Simulation summary

Mo3Al2GeSi3 in C2
functional: r2SCAN+rVV10
net magnetic moment: 0.0 μB/atom